| Compound | Space group | System | Method | Remark | Result |
|---|---|---|---|---|---|
| BiAuNiSn | No. 156 | - | LDA | - | average DOS within approximately ±0.2 eV of the Fermi level 0.440 states/eV per atom; mean Fermi velocity ⟨vF⟩ 7.773 10⁵ m/s |
| WC-type vanadium(IV) carbide | - | - | PBEsol | - | average DOS within approximately ±0.2 eV of the Fermi level 0.848 states/eV per atom; mean Fermi velocity ⟨vF⟩ 2.584 10⁵ m/s; spin polarization near EF -11.21 %; largest single-site spin moment (m_max) 0.480 Bohr magnetons |
| Ni₂Ag₃ | No. 164 | - | PBEsol | doubtful | average DOS within approximately ±0.2 eV of the Fermi level 0.966 states/eV per atom; spin polarization near EF -37.02 % |
| dicalcium silicide | No. 194 | - | PBEsol | - | average DOS within approximately ±0.2 eV of the Fermi level 0.091 states/eV per atom |
| half-Heusler MgCuSb | - | ε_biax = -1.5% in the (001) plane | WC | - | average DOS within approximately ±0.2 eV of the Fermi level 0.138 states/eV per atom |
| Pb2TiNbO6 | P4/mmm | - | PBEsol | - | average DOS within approximately ±0.2 eV of the Fermi level 0.240 states/eV per atom; largest single-site spin moment (m_max) 0.001 Bohr magnetons |
| L12 Au₃Cu | - | +1% uniaxial deformation along [001] | LDA | doubtful | average DOS within approximately ±0.2 eV of the Fermi level 0.309 states/eV per atom |
| TiSeTe | - | sheet | LDA | - | average DOS within approximately ±0.2 eV of the Fermi level 0.422 states/eV per atom; mean in-plane stiffness (2D Young's modulus) 55.73 N/m |
| beryllium silicon nitride | No. 187 | - | optB88-vdW | - | average DOS within approximately ±0.2 eV of the Fermi level 0.115 states/eV per atom |
| hexagonal CoNiP | P-62m | - | PBEsol | doubtful | average DOS within approximately ±0.2 eV of the Fermi level 0.552 states/eV per atom |
| monoclinic cobalt monogermanide | No. 12 | under +3% shear between [010] and [100] | PBEsol | - | average DOS within approximately ±0.2 eV of the Fermi level 0.566 states/eV per atom; strain energy 3.967 meV per atom; shear component of the stress tensor 3.279 GPa |
| L11 NiCu | - | at 1.5 gigapascals | r2SCAN+rVV10 | doubtful | average DOS within approximately ±0.2 eV of the Fermi level 0.742 states/eV per atom; spin polarization near EF -42.42 % |
| SnPb3C2Ge2 | P3m1 | - | PBE | - | average DOS within approximately ±0.2 eV of the Fermi level 0.353 states/eV per atom |
| Bi₃As₅ | No. 160 | - | PW91 | doubtful | average DOS within approximately ±0.2 eV of the Fermi level 0.086 states/eV per atom |
| MoTaN2 | P-6m2 | - | PBEsol | - | average DOS within approximately ±0.2 eV of the Fermi level 0.509 states/eV per atom; mean Fermi velocity ⟨vF⟩ 3.634 10⁵ m/s |
| Bi3Sb2Te5 | R-3m | at 6 GPa | revPBE | - | average DOS within approximately ±0.2 eV of the Fermi level 0.522 states/eV per atom |